First-principles data

Task: estimate the WC result for AlRh2W (space group I4/mmm) (with the lattice vectors of TaRh2Al).
Answer: density of states within about 0.2 eV of the Fermi level 0.953 states/eV per atom and mean Fermi velocity 2.817 10⁵ m/s

Task: estimate the GGA-PBEsol result for NbSi2C3 (space group I-4m2).
Answer: density of states within about 0.2 eV of the Fermi level 0.440 states/eV per atom, shear modulus (Hill average) 77.84 GPa, Young's modulus (Hill average) 207.4 GPa, elastic constant C11 384.8 GPa, elastic constant C12 72.07 GPa and elastic constant C13 157.3 GPa

Q: What does MS-B86bl give for CaCu4P2 (space group R-3m)?
A: The density of states within about 0.2 eV of the Fermi level is 0.203 states/eV per atom.

Q: What does LAK give for ZrSc2Mg (space group P4mm)?
A: The density of states within about 0.2 eV of the Fermi level is 0.998 states/eV per atom and the mean Fermi velocity is 2.409 10⁵ m/s.

Task: estimate the HSE12s result for Ag4ZrY (space group Cmmm).
Answer: density of states within about 0.2 eV of the Fermi level 0.326 states/eV per atom

Task: estimate the r²SCAN result for ScGe2GaSe5 (space group P3m1).
Answer: density of states within about 0.2 eV of the Fermi level 0.318 states/eV per atom

Task: estimate the BLYP result for ordered Mo0.375W0.625 (space group Pmm2) (with the lattice vectors of Nb3W5).
Answer: density of states within about 0.2 eV of the Fermi level 0.440 states/eV per atom

Task: estimate the PBEsol+D3 result for In4BSb5 (space group Imm2).
Answer: density of states within about 0.2 eV of the Fermi level 0.048 states/eV per atom

Task: estimate the r²SCAN result for V4NbZr (space group F-43m) (uniaxially strained by +1% along [111], zero transverse strain).
Answer: density of states within about 0.2 eV of the Fermi level 1.847 states/eV per atom, energy relative to the unstrained cell 0.884 meV/atom and uniaxial stress, positive in tension 1.550 GPa

Q: What does HSE give for ZnGaIrCa (space group R3m)?
A: The density of states within about 0.2 eV of the Fermi level is 0.463 states/eV per atom and the mean Fermi velocity is 5.537 10⁵ m/s.

Task: estimate the r2SCAN+D3(BJ)-ATM result for Zr2Ta2Rh (space group I4/mmm).
Answer: density of states within about 0.2 eV of the Fermi level 0.944 states/eV per atom, Drude plasma energy (mean over directions) 4.575 eV, Drude plasma energy (in the basal plane) 5.187 eV, Drude plasma energy (along c) 2.996 eV, resistivity times mean free path, ρλ (mean over directions) 9.768 10⁻¹⁶ Ω m² and resistivity times mean free path, ρλ (in the basal plane) 7.886 10⁻¹⁶ Ω m²

Q: What does r²SCAN give for Ni2RuFeY4 (space group I4/mmm) ((110) plane strained biaxially by -2.25%, remaining dimensions unchanged)?
A: The density of states within about 0.2 eV of the Fermi level is 0.381 states/eV per atom, the energy relative to the unstrained cell is 14.87 meV/atom and the mean in-plane stress, positive in tension is -5.852 GPa.

Q: What does PBEsol+SOC give for Ti3Zn2Si (space group P4/mmm)?
A: The density of states within about 0.2 eV of the Fermi level is 0.929 states/eV per atom.

Q: What does OFR2 give for GaPtGe (space group F-43m)?
A: The density of states within about 0.2 eV of the Fermi level is 0.331 states/eV per atom and the mean Fermi velocity is 9.180 10⁵ m/s.

Q: What does HSE give for SnAlMg4 (space group P4/mmm)?
A: The density of states within about 0.2 eV of the Fermi level is 0.264 states/eV per atom.

Task: estimate the WC result for AlGaMg (space group Imma).
Answer: density of states within about 0.2 eV of the Fermi level 0.372 states/eV per atom